crystal & functional & remark & jump rate per path over the step edge to the lower terrace at 25 °C [s⁻¹] & jump rate per path over the step edge to the lower terrace at 100 °C [s⁻¹] & jump rate per path over the step edge to the lower terrace at 250 °C [s⁻¹] & jump rate per path over the step edge to the lower terrace at 400 °C [s⁻¹] \\
\hline
a single Ru adatom at a close-packed step of Pt(100) & transition-state theory on r²SCAN+rVV10 & this method missed its lab check on barriers & 1.4e-10 & 4.2e-06 & 0.55 & 380 \\